DFT results

## wurtzite gallium nitride in P6<sub>3</sub>mc, F<sub>i</sub>-Al<sub>Ga</sub>, charge 0, spin 1/2, about Cs symmetry, nucleus: Ga with 4 N at 1.88 to 1.95 Å, 1.88 Å from the atom with the most spin
PBEsol on HSE06 geometries results
remark: this charge is never the stable one; the isotropic part lacks core polarization
isotropic ⁶⁹Ga hyperfine coupling a: -89.5 MHz
axial ⁶⁹Ga hyperfine coupling b (A∥ = a + 2b): 1.41 MHz

## cubic gallium phosphide, point defect Hf<sub>Ga</sub>, charge -1, spin 1, about C3v symmetry, nucleus: Ga with 4 P at 2.34 to 2.37 Å, 3.89 Å from the atom with the most spin, mean of 6 alike
PBEsol on HSE06 geometries results
remark: the isotropic part lacks core polarization
isotropic ⁶⁹Ga hyperfine coupling a: 148 MHz
axial ⁶⁹Ga hyperfine coupling b (A∥ = a + 2b): 1.79 MHz

## zinc-blende gallium arsenide in F-43m, Ga<sub>As</sub>-B<sub>Ga</sub>, charge +1, spin 1/2, about Cs symmetry, nucleus: Ga with 1 B at 2.09 Å and 2 Ga at 2.57 Å, part of the defect and with the most spin
PBEsol on HSE06 geometries results
remark: probably depends on the cell's size; the isotropic part lacks core polarization
isotropic ⁶⁹Ga hyperfine coupling a: -16.8 MHz
axial ⁶⁹Ga hyperfine coupling b (A∥ = a + 2b): 57.2 MHz

## β-gallium oxide, Li<sub>Ga</sub>-F<sub>O</sub>, charge +1, spin 1, on the Ga site with 4 O at a mean 1.84 Å and the O site with 3 Ga at a mean 1.91 Å, about Cs symmetry, nucleus: Ga with 4 O at 1.83 to 1.86 Å, 3.27 Å from the atom with the most spin
r2SCAN on HSE06 geometries results
remark: the isotropic part lacks core polarization; in a test radical the isotropic part was over 25% off the all-electron value
isotropic ⁶⁹Ga hyperfine coupling a: -25.1 MHz
axial ⁶⁹Ga hyperfine coupling b (A∥ = a + 2b): 0.58 MHz

## monoclinic zirconia in P2<sub>1</sub>/c, Ga<sub>Zr</sub>-Cl<sub>O</sub>, charge +1, spin 1/2, on the O site with 3 Zr at a mean 2.09 Å, about C1 symmetry, nucleus: Ga with 4 O at 1.89 to 2.07 Å and 1 Cl at 2.34 Å, part of the defect, 2.57 Å from the atom with the most spin
DD-PBE0 on HSE06 geometries results
remark: this charge is never the stable one; the isotropic part lacks core polarization
isotropic ⁶⁹Ga hyperfine coupling a: -26.9 MHz
axial ⁶⁹Ga hyperfine coupling b (A∥ = a + 2b): 0.70 MHz